Simulation summary

DFT-LDA gives the (110) half-Heusler ZrRuSb surface (19.9 Å thick film) (remark: doubtful: it includes the strain energy of another functional's geometry) a surface energy of 1.70 J/m2.
r2SCAN+rVV10 predicts that the (100) Pb3SSe2 surface [P21/m, no. 11] (14.8 Å thick film) (remark: doubtful: it includes the strain energy of another functional's geometry) has a surface energy of 0.57 J/m2.